Rh3Ni intermetallic (space group Pmmm, no. 47), (110)-oriented surface, 4.3 Å film
functional: DFT-PBEsol
density of states within about 0.2 eV of the Fermi energy: 1.958 states/eV per atom
spin polarisation in the vicinity of the Fermi level: -3.57 %
maximum atom-resolved spin moment: 0.507 μB

MgLaCuZn intermetallic (space group F-43m, no. 216)
functional: DFT-r2SCAN
density of states within about 0.2 eV of the Fermi energy: 0.482 states/eV per atom
mean Fermi velocity ⟨v_F⟩: 4.522 10⁵ m/s